Calculated properties

* a free-standing (0001) film of 7 cation layers cut from α (corundum, R-3c) Al2O3, indexed on a 4.8 × 4.8 × 13.0 Å cell, 2×2 cell, bare, doped with 2 Mg for Al and 1 O vacancy per 78 Å² cell, dopants in the middle layers: LDA on r2SCAN+rVV10 geometries (remark: not checked against measurements) solution energy (taking up rock-salt MgO and giving off corundum) 1.549 eV per Mg, absolute value of the change in the vacuum potential jump on dopant incorporation 0.00 eV